Calculated properties

DD-PBE0 on HSE06 geometries predicts that a Mn_{Ga}-Li_{Ga} pair in Ga1 N1 (charge -2, spin 2, about Cs symmetry, nucleus: Ga with 4 N at 1.89 to 1.97 Å, 3.13 Å from the atom with the most spin, mean of 2 alike) has a quadrupole coupling eQVzz/h of ⁶⁹Ga of -21.3 MHz and a net spin on the atom (in its Voronoi cell) of 0.007 electrons.

r²SCAN on HSE06 geometries gives Mn_{Ga} in β-Ga2O3 (charge -1, spin 5/2, on the Ga site with 6 O at a mean 2.00 Å, about Cs symmetry, nucleus: Ga with 4 O at 1.80 to 1.87 Å, 3.27 Å from the atom with the most spin, mean of 2 alike) a quadrupole coupling eQVzz/h of ⁶⁹Ga of -19.1 MHz and a net spin on the atom (in its Voronoi cell) of 0.005 electrons.

DFT-HSE06 gives a Cu_{i}-Ga_{Al} pair in α-Al2O3 (space group R-3c, no. 167) (charge +2, spin 1/2, about C1 symmetry, nucleus: Ga with 6 O at 1.86 to 2.17 Å, part of the defect, 3.76 Å from the atom with the most spin) a quadrupole coupling eQVzz/h of ⁶⁹Ga of 15.4 MHz, a field-gradient asymmetry η of 0.55, a net spin on the atom (in its Voronoi cell) of 0.002 electrons, a net p spin on the atom (in its PAW sphere) of 0.001 electrons and a net d spin on the atom (in its PAW sphere) of 0.001 electrons.